DFT results

crystal & space group & theory & result \\
\hline
Si8BC6N & P-42m & DFT (r2SCAN) & density 3.19 g/cm3; atomisation energy per atom 6.19 eV atom⁻¹ \\
Hf6TiN8 & Fm-3m & DFT (r2SCAN) & density 11.50 g/cm3; formation energy with respect to competing phases 3 meV per atom; atomisation energy per atom 7.32 eV atom⁻¹; Fermi-level density of states 0.26 per eV per atom \\
CrNbMo2O10 & P4/n & r2SCAN+U & density 4.49 g/cm3; formation energy with respect to competing phases 75 meV per atom \\
Ba3Fe2TiO8 & P4/mmm & r2SCAN+U & density 6.02 g/cm3; formation energy with respect to competing phases 29 meV per atom \\
Hf2In3B2 & P-6m2 & DFT (r2SCAN) & density 9.48 g/cm3; atomisation energy per atom 5.10 eV atom⁻¹; Fermi-level density of states 0.383 per eV per atom \\
indium triphosphide (InP3) & R-3m & r2SCAN+rVV10 & density 4.30 g/cm3; formation energy with respect to competing phases 25 meV per atom; atomisation energy per atom 3.48 eV atom⁻¹; Fermi-level density of states 0.11 per eV per atom \\
GeNbSe & C2/m & r2SCAN+rVV10 & density 7.31 g/cm3; formation energy with respect to competing phases 277 meV per atom; atomisation energy per atom 4.94 eV atom⁻¹; Fermi-level density of states 0.21 per eV per atom \\
Nb5V7O30 & P2 & r2SCAN+rVV10 & density 4.08 g/cm3; formation energy with respect to competing phases 2 meV per atom; atomisation energy per atom 6.36 eV atom⁻¹ \\
Ir2Ga2Ge & Pbcn & DFT (r2SCAN) & density 12.81 g/cm3; formation energy with respect to competing phases 12 meV per atom; atomisation energy per atom 5.21 eV atom⁻¹; Fermi-level density of states 0.07 per eV per atom \\
Ga2AlP3HCl & C2/m & r2SCAN+rVV10 & density 3.06 g/cm3; formation energy with respect to competing phases 17 meV per atom; atomisation energy per atom 3.69 eV atom⁻¹ \\
SrZn15TeS15 & Pmn2_1 & r2SCANh & density 4.18 g/cm3 \\
AgInHfS4 & P2/m & r2SCAN+rVV10 & density 5.73 g/cm3; formation energy with respect to competing phases 51 meV per atom; atomisation energy per atom 4.58 eV atom⁻¹ \\